Computed values

FeGe2 (I4/mcm), +0.8% biaxial strain in the (110) plane | r²SCAN | perpendicular strain ε⊥ along the (110) normal -0.172 %
MnFe2Co3 (P4/mmm), -1.2% biaxial strain in the (110) plane | r²SCAN | perpendicular strain ε⊥ along the (110) normal 0.680 %
tetragonal CaPtN (P4_2/mmc, no. 131), +1.5% isotropic strain within the (110) plane | r²SCAN | perpendicular strain ε⊥ along the (110) normal -1.442 %
tetragonal Sc2ZnAl (P4/mmm, no. 123), +1% isotropic strain within the (110) plane | r²SCAN | perpendicular strain ε⊥ along the (110) normal -0.406 %
tetragonal tungsten hemiboride (I4/mcm, no. 140), -0.75% isotropic strain within the (110) plane | r²SCAN | perpendicular strain ε⊥ along the (110) normal 0.591 %
chalcopyrite silver aluminium telluride, +1.6% isotropic strain within the (110) plane | r²SCAN | perpendicular strain ε⊥ along the (110) normal -1.381 %
tetragonal HfV3P2 (I4mm, no. 107), +0.75% isotropic strain within the (110) plane | r²SCAN | perpendicular strain ε⊥ along the (110) normal -0.336 %
tetragonal Ti6Nb4CoPd (I4/mmm, no. 139), +1% isotropic strain within the (110) plane | PBEsol | perpendicular strain ε⊥ along the (110) normal -1.415 %
cubic Mn2CoAl (F-43m, no. 216), +3% isotropic strain within the (110) plane | r²SCAN | perpendicular strain ε⊥ along the (110) normal -2.095 %
tetragonal NaCuC2 (P4/mmm, no. 123), +1% isotropic strain within the (110) plane | r²SCAN | perpendicular strain ε⊥ along the (110) normal -0.354 %
tetragonal AcAgOSe (P4/nmm, no. 129), +1.5% isotropic strain within the (110) plane | r²SCAN | perpendicular strain ε⊥ along the (110) normal -1.080 %
tetragonal platinum monosulfide, -0.8% isotropic strain within the (110) plane | HSE06 | perpendicular strain ε⊥ along the (110) normal 1.312 %
ScAl5N6 (P-4m2), -1.6% biaxial strain in the (110) plane | r²SCAN | perpendicular strain ε⊥ along the (110) normal 1.743 %
tetragonal barium dioxide (I4/mmm, no. 139), -1.5% isotropic strain within the (110) plane | HSE06 | perpendicular strain ε⊥ along the (110) normal 0.968 %
tetragonal GaAl2N3 (P4/nmm, no. 129), -1.2% isotropic strain within the (110) plane | r²SCAN | perpendicular strain ε⊥ along the (110) normal 1.060 %
CuBS2 (I-42d), +2% biaxial strain in the (110) plane | r²SCAN | perpendicular strain ε⊥ along the (110) normal -1.054 %
tetragonal ScGaAlN3 (I4mm, no. 107), +4.5% isotropic strain within the (110) plane | HSE06 | perpendicular strain ε⊥ along the (110) normal -3.234 %
V2Cr3 (I4/mmm), -0.5% biaxial strain in the (110) plane | r²SCAN | perpendicular strain ε⊥ along the (110) normal 0.561 %
B11 TiCu, +3% isotropic strain within the (110) plane | r²SCAN | perpendicular strain ε⊥ along the (110) normal -2.212 %
tau-MnAl (P4/mmm), -2.4% biaxial strain in the (110) plane | r²SCAN | perpendicular strain ε⊥ along the (110) normal 1.861 %
tetragonal Mg2CdZnTe4 (P-4m2, no. 115), +3% isotropic strain within the (110) plane | r²SCAN | perpendicular strain ε⊥ along the (110) normal -3.996 %
tetragonal Bi2OS2 (P4/nmm, no. 129), -3% isotropic strain within the (110) plane | HSE06+D3 | perpendicular strain ε⊥ along the (110) normal 1.080 %
tetragonal BaAuIn3 (I4mm, no. 107), -2% isotropic strain within the (110) plane | r²SCAN | perpendicular strain ε⊥ along the (110) normal 2.048 %
hafnon (hafnium orthosilicate), -1% isotropic strain within the (110) plane | HSE06 | perpendicular strain ε⊥ along the (110) normal 1.170 %
tetragonal SrHgIn2Ge (I4mm, no. 107), -0.8% isotropic strain within the (110) plane | PBEsol | perpendicular strain ε⊥ along the (110) normal 0.997 %
Y2O2Te (I4/mmm), -1.6% biaxial strain in the (110) plane | PBEsol | perpendicular strain ε⊥ along the (110) normal 0.864 %
tetragonal Pb6CdSe7 (I4/mmm, no. 139), +0.5% isotropic strain within the (110) plane | HSE06 | perpendicular strain ε⊥ along the (110) normal -0.088 %
tetragonal Pd2Cu2InSn (I4mm, no. 107), +1.6% isotropic strain within the (110) plane | r²SCAN | perpendicular strain ε⊥ along the (110) normal -1.319 %
tetragonal CdSb2 (I4_122, no. 98), -1.5% isotropic strain within the (110) plane | r²SCAN | perpendicular strain ε⊥ along the (110) normal 0.835 %
Li2LaAlO4 (I-42m), +0.8% biaxial strain in the (110) plane | r²SCAN | perpendicular strain ε⊥ along the (110) normal -0.701 %
CaC2-type strontium dicarbide, +2.4% isotropic strain within the (110) plane | HSE06 | perpendicular strain ε⊥ along the (110) normal -0.901 %
Co2ZrGe2 (I4/mmm), +0.8% biaxial strain in the (110) plane | r²SCAN | perpendicular strain ε⊥ along the (110) normal -0.511 %